DFT results

Measurements on V2O5 (orthorhombic, Pmmn) find a density of 3.352 g/cm³ (298 K).
Q: What does r2SCAN+U give for V2O5 (Fdd2)?
A: The crystallographic density D_x is 2.37 g/cm^3 and the formation energy ΔE_cp relative to the most competing phases is 51 meV per atom.

Q: What does r2SCAN+rVV10 give for KNb2O4 (Pmm2)?
A: The crystallographic density D_x is 4.78 g/cm^3, the formation energy ΔE_cp relative to the most competing phases is 44 meV per atom, the cohesion energy is 6.32 eV per atom and the DOS at E_F is 0.30 per eV per atom.

Task: estimate the r2SCAN+U result for Cu3FeF6 (P-31m).
Answer: crystallographic density D_x 4.63 g/cm^3 and formation energy ΔE_cp relative to the most competing phases 161 meV per atom

Q: What does r²SCAN give for La2Y4O9 (C2/m)?
A: The crystallographic density D_x is 5.81 g/cm^3 and the cohesion energy is 7.10 eV per atom.

In the lab, Pd3Pb2Se2 (phase not stated) shows a density of 10.131 g/cm³ (calculated from X-ray cell).
Q: What does r²SCAN give for shandite-type Pd3Pb2Se2?
A: The crystallographic density D_x is 9.73 g/cm^3, the formation energy ΔE_cp relative to the most competing phases is 6 meV per atom, the cohesion energy is 3.74 eV per atom and the DOS at E_F is 0.38 per eV per atom.

Q: What does r²SCAN give for K2BeSiS4 (C2)?
A: The crystallographic density D_x is 2.07 g/cm^3, the formation energy ΔE_cp relative to the most competing phases is 12 meV per atom and the cohesion energy is 4.01 eV per atom.

Q: What does r²SCAN give for RbRuO3 (P-6m2) (no spin)?
A: The crystallographic density D_x is 4.82 g/cm^3 and the cohesion energy is 4.46 eV per atom.

Task: estimate the r2SCAN+U result for RbKCoO3 (Ama2, #40).
Answer: crystallographic density D_x 3.39 g/cm^3 and formation energy ΔE_cp relative to the most competing phases 29 meV per atom

In the lab, BaSn2S5 (orthorhombic) shows a density of 4.407 g/cm³ (single crystal, X-ray diffraction).
Task: estimate the r2SCAN+rVV10 result for BaSn2S5 (P1, #1).
Answer: crystallographic density D_x 4.03 g/cm^3 and cohesion energy 4.01 eV per atom

Task: estimate the r²SCAN result for MgTaNb (Cmme, #67).
Answer: crystallographic density D_x 8.71 g/cm^3, cohesion energy 5.30 eV per atom and DOS at E_F 0.84 per eV per atom

Task: estimate the r²SCAN result for Ba2SrWO6 (P21/c).
Answer: crystallographic density D_x 6.73 g/cm^3, formation energy ΔE_cp relative to the most competing phases -39 meV per atom and cohesion energy 6.08 eV per atom

Q: What does r²SCAN give for Ba2Ca(BO3)2 (R-3m, #166)?
A: The crystallographic density D_x is 4.72 g/cm^3, the formation energy ΔE_cp relative to the most competing phases is 5 meV per atom and the cohesion energy is 6.33 eV per atom.